DFT results

[hybrid DFT (HSE06)] AsMg2Na2Sb (P4mm, tetragonal): computed E_gap = 1.37 eV
[hybrid DFT (HSE06)] Ge4O9Sr (C2, monoclinic): computed E_gap = 5.04 eV
[DFT (r2SCAN)] FeGeHfRu (F-43m, cubic): computed E_gap = 0.30 eV
[hybrid DFT (HSE06)] F2SSr2 (P-3m1, trigonal): computed E_gap = 4.55 eV
[DFT (r2SCAN)] Cs2O6TeTi (Fm-3m, cubic) (remark: doubtful: two programs disagree under PBEsol): computed E_gap = 1.03 eV
[r2SCAN0+SOC] As4GeMg2Pb (I-4, tetragonal): computed E_gap = 1.76 eV
[hybrid DFT (HSE06)] Au2InPdSn2 (R3m, rhombohedral): computed E_gap = 0.00 eV
[HISS] RuTa3 (Fm-3m, cubic): computed E_gap = 0.00 eV